Calculated properties

transition-state theory on ωB97M-V//r²SCAN+rVV10 gives the reaction O-H* + HfCl4 → O-HfCl3* + HCl at a full inhibitor layer of bis(dimethylamino)dimethylsilane (bound by SiMe2(NMe2)2 + H* → SiC4H12N* + C2H7N; 2.1 per nm²) on amorphous SiO2 with 4.1×10¹⁴ OH/cm² (1.45 nm² surface unit cell, gas-phase pressure of 10 Pa) (remark: not checked against measurements; from a constrained structure, not a true saddle; one patch of a glass that a learned potential made; the slab has a lower form; the top may be a constrained point on the way into the layer; with estimated vibrations) a log10 of the site-normalized net reaction rate in s⁻¹ at 150 °C, with competing channels neglected of 4.1, a log10 of the site-normalized net reaction rate in s⁻¹ at 250 °C, with competing channels neglected of 4.1 and a log10 of the site-normalized net reaction rate in s⁻¹ at 350 °C, with competing channels neglected of 4.0.
transition-state theory on HSE06-D3(BJ)//r²SCAN+rVV10 gives the reaction [C5H7O2]* + Ru(tmm)(CO)3 → [C5H7O2]Ru(tmm)(CO)2* + CO (Ru(tmm)(CO)3 = tricarbonyl(trimethylenemethane)ruthenium) at a full inhibitor layer of acetylacetone (enol) (bound by Hacac + NH2* → C5H7O2* + NH3; 3.4 per nm²), less one molecule per cell, on amorphous Si3N4 with 4.3 NH2 and 4.3 NH per nm² (1.16 nm² cell, gas at 10 Pa) (remark: not checked against measurements; an unconfirmed saddle; its edge-sharing tetrahedra may be unusually reactive; one patch of a glass that a learned potential made; the slab has a lower form; with estimated vibrations) a log10 of the site-normalized net reaction rate in s⁻¹ at 150 °C, with competing channels neglected of -16.1, a log10 of the site-normalized net reaction rate in s⁻¹ at 250 °C, with competing channels neglected of -13.1 and a log10 of the site-normalized net reaction rate in s⁻¹ at 350 °C, with competing channels neglected of -11.0.
transition-state theory on optB88-vdW//r²SCAN+rVV10 gives the reaction Hf(NEtMe)4 → Hf(NEtMe)3* + NEtMe* (Hf(NEtMe)4 = tetrakis(ethylmethylamido)hafnium) at a full inhibitor layer of acetylacetone (enol) (bound by Hacac → C5H7O2* + ½ H2; 2.5 per nm²), less one molecule per cell, on clean Ru(0001) surface (1.57 nm² surface unit cell, gas-phase pressure of 10 Pa) (remark: not checked against measurements; from a constrained structure, not a true saddle; other bonds change too; the product can fall back, so it assumes a further step that takes 1 s; with estimated vibrations) a log10 of the site-normalized net reaction rate in s⁻¹ at 150 °C, with competing channels neglected of -10.8, a log10 of the site-normalized net reaction rate in s⁻¹ at 250 °C, with competing channels neglected of -12.5 and a log10 of the site-normalized net reaction rate in s⁻¹ at 350 °C, with competing channels neglected of -13.7.